First-principles data

crystal	space group	system	method	result
InAlAsSb	Pmm2	external pressure of 2 GPa	r2SCAN	longest Al bond length in the first coordination shell 2.628 angstrom; volume change -3.217 %
Sc-Ni-Au compound Sc3NiAu2	P4/mmm	-	LDA	calculated band gap 0.00 eV